Calculated properties

[r2SCAN] MgHfPtZn [F-43m]: magnetization M = 0.0 μB per atom
[r2SCAN+rVV10] Be3AlPON4 [P21]: magnetization M = 0.0 μB per atom
[r2SCAN+rVV10] Sr2Ca3PbS6 [C2/m, #12]: magnetization M = 0.0 μB per atom
[r2SCANh] Co4Mn3CrS8 [P-4]: magnetization M = 0.4 μB per atom
[r2SCAN] HfNi5Pt5ZnAl8 [I-4, #82]: magnetization M = 0.0 μB per atom
[PBEsol] Ti3C [P-3m1, #164]: magnetization M = 0.0 μB per atom
[r2SCAN+rVV10] Mg4(CN2)3Cl2 [P-3m1]: magnetization M = 0.0 μB per atom
[r2SCAN+rVV10] Os2TaAl [Fm-3m, #225]: magnetization M = 0.0 μB per atom
[r2SCAN] Mg4Cd3Se2S5 [I-4m2, #119]: magnetization M = 0.0 μB per atom
[PBEsol] Rh [Amm2]: magnetization M = 0.0 μB per atom
[r2SCAN+rVV10] Li6Bi7Te14 [P-3m1, #164]: magnetization M = 0.0 μB per atom
[r2SCAN] Si2O [R-3m, #166]: magnetization M = 0.0 μB per atom
[r2SCAN] Ca15Eu(O2)16 [C2] (remark: the magnetic order is undecided): magnetization M = 0.1 μB per atom
[r2SCAN] Sc2AuN [R-3m, #166] (remark: the magnetic order is undecided): magnetization M = 0.1 μB per atom
[r2SCAN] iridarsenite (iridium diarsenide): magnetization M = 0.0 μB per atom
[r2SCAN] Sc2ON [I41/amd, #141]: magnetization M = 0.0 μB per atom
[r2SCAN+rVV10] TlGd4Al3Ta2O16 [Cc, #9] (remark: the magnetic order is undecided): magnetization M = 0.0 μB per atom
[r2SCAN] Ta2WAu [P4/mmm]: magnetization M = 0.0 μB per atom
[r2SCAN] Sc2CoRu [Fm-3m, #225]: magnetization M = 0.0 μB per atom
[r2SCAN] YScN2 [Pna21, #33]: magnetization M = 0.0 μB per atom
[r2SCAN] Hf15IO32 [P1, #1]: magnetization M = 0.0 μB per atom
[r2SCAN] BaPdAs [P213, #198]: magnetization M = 0.0 μB per atom
[r2SCAN+D4] La6(NH2)2As5 [C2/m]: magnetization M = 0.0 μB per atom
[HSE06] Ag3Cu3P2S8 [P1, #1]: magnetization M = 0.0 μB per atom